DFT results

AuIn (Cmcm), (110) surface
functional: r2SCAN+rVV10
electron work function: 4.19 eV